{"compound": "Al2GaAs3", "space_group": "I-4m2", "system": "(100) surface, 4.0 Å film", "method": "TPSS", "remark": "doubtful: it includes the strain energy of another functional's geometry", "surface energy σ [J m-2]": 0.55}
{"compound": "(101) W2B surface", "space_group": "I4/mcm, No. 140", "system": "9.1 Å film", "method": "DFT-PBE", "surface energy σ [J m-2]": 3.35}
{"compound": "Cu2MnSn", "space_group": "Ama2", "system": "(100) surface, 8.5 Å film", "method": "DFT-PBE", "remark": "not the ground state; doubtful: it includes the strain energy of another functional's geometry", "surface energy σ [J m-2]": 0.98}
{"compound": "(001) ZrGe surface", "space_group": "Fm-3m, No. 225", "system": "5.4 Å film", "method": "DFT (LDA)", "remark": "doubtful: it includes the strain energy of another functional's geometry", "surface energy σ [J m-2]": 1.26}